Simulation summary

crystal & functional & remark & reaction enthalpy at 298 K [eV] \\
\hline
reaction Mo(N(CH3)2)4(g) + 2 Si2H6(g) → Mo(s) + 4 SiH3N(CH3)2(g) & ωB97M(2) with measured sublimation enthalpies & the same calculation in ωB97M-V missed its lab check & -3.74 \\